HSE06 gives an O-site vacancy neighboring Al substituting for Y in cubic Y$_2$O$_3$ (charge -1, spin 1/2, on the Y site with 6 O at a mean 2.28 Å, about C1 symmetry, nucleus: Y with 5 O at 2.18 to 2.34 Å, 4.12 Å from the atom with the most spin) (remark: hardly checked against measurements for such a metal; the orbital term is left out, and may be large; the isotropic part lacks core polarization) a principal ⁸⁹Y hyperfine value (smallest in size) of -70.4 MHz, a principal ⁸⁹Y hyperfine value (middle in size) of -71.1 MHz and a principal ⁸⁹Y hyperfine value (largest in size) of -87.2 MHz.